Simulation summary

## LaCuOTe [P4/nmm]
DFT-LDA results
mh* (harmonic average over directions): 0.411 m_0

## COTe [#160]
TASK results
remark: doubtful
mh* (harmonic average over directions): 2.087 m_0

## Cd₆S₅Te [#146], -0.5% uniaxial deformation along [11̄00]
r2SCAN meta-GGA results
mh* (harmonic average over directions): 0.427 m_0
E(ε) − E(0): 0.136 meV per atom
tension-positive uniaxial stress: -0.232 GPa

## AlNbO4 [P21212]
optPBE-vdW results
mh* (harmonic average over directions): 1.596 m_0
modulus of rigidity (Hill average): 100.4 GPa
E_Hill: 258.2 GPa
Poisson's ratio νH in the Hill approximation: 0.286
polycrystalline longitudinal sound velocity: 8.293 km/s

## C9H5F3MoO3 [P1], at 2 GPa
HSE06+D3(BJ) results
remark: doubtful
mh* (harmonic average over directions): 7.902 m_0

## Li2AgF3 [P-3m1]
r2SCAN meta-GGA results
remark: doubtful
mh* (harmonic average over directions): 2.984 m_0

## TlOsBr₆ [#166], +0.75% uniaxial deformation along [112̄0]
DFT (PBEsol) results
remark: doubtful
mh* (harmonic average over directions): 1.194 m_0

## Ga₃YB₄O₁₂ [#155], at 16 GPa
r2SCAN meta-GGA results
remark: doubtful
mh* (harmonic average over directions): 4.163 m_0

## C₁₈H₈S₄ [#14]
rVV10 results
mh* (harmonic average over directions): 1.316 m_0

## GaBr₂I [#12], at 4 GPa
r2SCAN meta-GGA results
remark: doubtful
mh* (harmonic average over directions): 1.274 m_0

## C₁₆H₄F₆P₂Se₂ [#2], at 3 GPa
DFT-LDA results
mh* (harmonic average over directions): 1.708 m_0

## NiBaO₂ [#63], (100)-plane biaxial strain: +1.6%
DFT (PBEsol) results
remark: doubtful
mh* (harmonic average over directions): 1.255 m_0

## Li₆PO₅I [#216]
MS0 results
remark: doubtful
mh* (harmonic average over directions): 3.362 m_0

## BiNaSTe [#160]
r2SCAN meta-GGA results
remark: doubtful
mh* (harmonic average over directions): 0.681 m_0

## BiZnMg₃CsAs₂ [#25]
DFT (PBEsol) results
mh* (harmonic average over directions): 0.230 m_0

## NbVO₅ [#129], -0.75% uniaxial deformation along [100]
rev-vdW-DF2 results
mh* (harmonic average over directions): 2.370 m_0
E(ε) − E(0): 0.319 meV per atom
tension-positive uniaxial stress: -1.002 GPa

## AgK₂Br₇ [#139]
r2SCAN meta-GGA results
remark: doubtful
mh* (harmonic average over directions): 0.356 m_0

## Sn₂S₃Se [#156]
r2SCAN+rVV10 results
mh* (harmonic average over directions): 0.508 m_0

## Ca₂Sr₂Sb₂S [#139], strained +6.75% in shear between [001] and [110]
MS-PBEl results
mh* (harmonic average over directions): 0.359 m_0
E(ε) − E(0): 9.106 meV per atom
shearing stress (τ): 1.264 GPa

## PdPtSn2S6 [Cm]
optB88-vdW results
mh* (harmonic average over directions): 1.118 m_0

## NbAu₃SeTe₃ [#160]
WC results
mh* (harmonic average over directions): 0.266 m_0

## AuNCO [#63]
r2SCAN+rVV10 results
remark: doubtful
mh* (harmonic average over directions): 0.475 m_0

## Na2SeS [P63mc]
DFT (PBEsol) results
mh* (harmonic average over directions): 0.653 m_0

## ScOCl [C2/m]
rVV10 results
remark: doubtful
mh* (harmonic average over directions): 1.411 m_0

## C₈H₈ClNO₆ [#2], at 2 GPa
DFT-LDA results
remark: doubtful
mh* (harmonic average over directions): 5.359 m_0

## La2Ti2O7 [P21]
r2SCAN meta-GGA results
mh* (harmonic average over directions): 2.244 m_0

## Mo₂InCsO₈ [#164], +2.4% uniaxial deformation along [112̄0]
r2SCAN meta-GGA results
remark: doubtful
mh* (harmonic average over directions): 3.709 m_0

## MgCaTeSO₈ [#156]
DFT (PBEsol) results
remark: doubtful
mh* (harmonic average over directions): 3.507 m_0

## SrCaTi4O10 [P1]
r2SCAN meta-GGA results
remark: doubtful
mh* (harmonic average over directions): 3.771 m_0

## MgGeIn₂Sb₂O₈ [#8], fixed MgGeAl₂In₂O₈ cell
r2SCAN meta-GGA results
mh* (harmonic average over directions): 1.321 m_0

## C₈H₁₈N₂Te₄ [#12]
rVV10 results
mh* (harmonic average over directions): 1.150 m_0

## C₇Br₅N [#7]
DFT-LDA results
remark: doubtful
mh* (harmonic average over directions): 2.351 m_0